Crystal; Symmetry; System; Theory; Result; measured
ScW; P4/nmm; on the lattice of TiW; DFT-HSE06; "average DOS within approximately ±0.2 eV of the Fermi level 0.591 states/eV per atom; mean Fermi speed 4.257 10⁵ m/s"; -
strontium titanium trioxide; R-3c; -; r²SCAN+D3(BJ)-ATM; "mean electronic dielectric constant ε∞ 5.638; directionally averaged long-wavelength refractive index 2.374; Δn (ne − no) -0.005"; "SrTiO3 (Pm-3m): electronic permittivity = 6.2 (from n squared); SrTiO3 (cubic perovskite, Pm-3m): refractive index = 2.38 (at 633 nm, 298 K); SrTiO3 (phase not stated): size of the birefringence = 0.0024 (single crystal, fully 18O-substituted, approximate low-temperature maximum, under 1.40 kV/cm along [110], rotating analyzer)"